When Al$_{0.6875}$Ga$_{0.3125}$As$_{0.4375}$Sb$_{0.5625}$/Al$_{0.625}$Ga$_{0.375}$As$_{0.8125}$Sb$_{0.1875}$, coherently strained to (001)-oriented InP is calculated with HSE06 + spin-orbit coupling, the conduction band offset E$_{c}$(Al$_{0.625}$Ga$_{0.375}$As$_{0.8125}$Sb$_{0.1875}$) − E$_{c}$(Al$_{0.6875}$Ga$_{0.3125}$As$_{0.4375}$Sb$_{0.5625}$) is -0.148 eV and the computed bandgap of Al$_{0.625}$Ga$_{0.375}$As$_{0.8125}$Sb$_{0.1875}$ is 1.528 eV.
We ran HSE06 + spin-orbit coupling on Ga$_{0.9375}$In$_{0.0625}$N/In$_{0.25}$Al$_{0.5}$Ga$_{0.25}$N, coherently strained to (10$\bar{1}$0)-oriented ZnO (remark: the electron barrier from the first layer into the second missed its lab check) and found that its conduction band offset E$_{c}$(In0.25Al0.5Ga0.25N) − E$_{c}$(Ga0.9375In0.0625N) is -0.020 eV.
When CdSe/InSb$_{0.3125}$P$_{0.6875}$, coherently strained to (110)-oriented InAs$_{0.9375}$Sb$_{0.0625}$ is calculated with HSE06 + spin-orbit coupling (remark: this method failed a lab check: barrier for electrons), the conduction band offset E$_{c}$(InSb0.3125P0.6875) − E$_{c}$(CdSe) is 0.104 eV.
When In0.3125Ga0.6875As0.3125Sb0.6875/InAs0.9375Sb0.0625 on GaSb(001) is calculated with HSE06 + spin-orbit coupling, the conduction band offset E$_{c}$(InAs$_{0.9375}$Sb$_{0.0625}$) − E$_{c}$(In$_{0.3125}$Ga$_{0.6875}$As$_{0.3125}$Sb$_{0.6875}$) is -0.512 eV and the computed bandgap of In$_{0.3125}$Ga$_{0.6875}$As$_{0.3125}$Sb$_{0.6875}$ is 0.315 eV.